Formula; System; Functional; Remark; Result
an O vacancy with added 2 H near the interface of SiO2 on Si0.75Ge0.25(110) strained to Si; 0.3 Å into the amorphous SiO2 from interface 1; HISS; "one site in one model; one charge is only metastable; the same calculation in HSE06 missed its lab check"; "trap energy ET − EV for the 0/-1 transition, with respect to the Si0.75Ge0.25 valence band 4.15 eV; trap energy ET − EV for the 0/-2 transition, with respect to the Si0.75Ge0.25 valence band 2.99 eV; trap energy ET − EV for the -1/-2 transition, with respect to the Si0.75Ge0.25 valence band 1.82 eV"
V_Ge near the interface of HfO2/SiO2 on Si0.75Ge0.25(001) strained to Si; 3.1 Å from interface 4 toward the Si0.75Ge0.25 bulk, bottom (001) Si0.75Ge0.25/SiO2 boundary, bonds to 2 Ge + 2 Si; HISS; "one site in one model; one charge is only metastable; not converged with the cell's size; the same calculation in HSE06 missed its lab check"; trap energy ET − EV for the +2/+1 transition, with respect to the Si0.75Ge0.25 valence band -0.22 eV